At the PBEsol level, a neutral Ti-on-Al antisite (site 4 of 6) in TiNbW2Al12 [Pmmm] (32-atom cell) shows a density of states within about 0.4 eV of the Fermi level of 0.394 states/eV per atom.
At the AM05 level, MgZrAu6 [#12] shows a density of states within about 0.4 eV of the Fermi level of 0.368 states/eV per atom.
At the PBEsol level, Sc4SnBi [#74] shows a density of states within about 0.4 eV of the Fermi level of 0.871 states/eV per atom and an energy of mixing from Sc2Sn and Sc2Bi in the P4/nmm structure of -10.70 meV/atom.
At the rVV10 level, a neutral vacant selenium site (Va_Se) (3-fold site) in PdV2S2Se4 [#12] (27-atom cell) shows a density of states within about 0.4 eV of the Fermi level of 0.423 states/eV per atom, a spin polarisation near the Fermi level of 10.15 %, a net spin moment of the cell of 1.515 μB and a largest spin moment on one atom of 0.548 μB.
According to BEEF-vdW, a neutral vacant zinc site (Va_Zn) in SrCa2ZnN [#123] (30-atom cell) has a density of states within about 0.4 eV of the Fermi level of 0.697 states/eV per atom.
At the LDA level, a neutral hafnium-on-nickel antisite (Hf_Ni) in Hf4NiGe [#97] (24-atom cell) shows a density of states within about 0.4 eV of the Fermi level of 1.036 states/eV per atom.
At the HSE06 level, YCu2Si2 [#69] shows a density of states within about 0.4 eV of the Fermi level of 0.180 states/eV per atom, a shear modulus (Hill average) of 81.27 GPa, a Young's modulus (Hill average) of 198.2 GPa, a Poisson's ratio (Hill average) of 0.220, a longitudinal speed of sound in a polycrystal of 6.276 km/s and a transverse speed of sound in a polycrystal of 3.762 km/s.
According to optB88-vdW, mercury replacing gold (Hg_Au) in CaAu2In [#225] (1 in 16) has a density of states within about 0.4 eV of the Fermi level of 0.372 states/eV per atom.
According to r2SCAN, calcium replacing strontium (Ca_Sr) (12-fold site) in Sr9In3O2 [#164] (1 in 18) has a density of states within about 0.4 eV of the Fermi level of 0.723 states/eV per atom.
At the HSE06 level, a neutral vacant nickel site (Va_Ni) in NiSn2 [#225] (24-atom cell) (remark: doubtful) shows a density of states within about 0.4 eV of the Fermi level of 0.289 states/eV per atom.
According to LDA, a neutral vacant scandium site (Va_Sc) (site 2 of 2) in Sc2S [#186] (24-atom cell) has a density of states within about 0.4 eV of the Fermi level of 0.969 states/eV per atom.
According to rVV10, Hf2Nb2SeS3Te4 [#1] (remark: doubtful: the average over energy may be far from the value at the Fermi level itself, and can even change the other way) has a density of states within about 0.4 eV of the Fermi level of 0.518 states/eV per atom.
According to HSE06, Zr3AlCN [P-3m1] has a density of states within about 0.4 eV of the Fermi level of 0.309 states/eV per atom.
At the mTASK level, Rh2NiZn3 [P4/mmm] shows a density of states within about 0.4 eV of the Fermi level of 0.489 states/eV per atom.
At the BEEF-vdW level, a neutral vacant ruthenium site (Va_Ru) in SrRuO3 [#167] (30-atom cell) shows a density of states within about 0.4 eV of the Fermi level of 0.818 states/eV per atom, a net spin moment of the cell of 0.000 μB and a largest spin moment on one atom of 0.001 μB.
According to HSE06, CoAu2CuSn4 [#10] has a density of states within about 0.4 eV of the Fermi level of 0.350 states/eV per atom.